crystal	symmetry	case	functional	result
Ti3ZnC2	P63/mmc	-	LAK	ΔH_f -0.75 eV/atom
monoclinic ordered Sn0.25Si0.375Ge0.375	Pm, no. 6	+1% uniaxial strain along [001]	DFT-r2SCAN	atomic volume 24.6 Å³/atom